DFT results

## gaseous acac⁻, singlet, anion of: the neutral radical of the acetylacetonato ligand
ωB97X-D3(BJ) results
vibrational zero-point energy: 2.992 eV

## gaseous Ti(NH2)3, name: triamidotitanium
ωB97X-D3(BJ) results
vibrational zero-point energy: 1.973 eV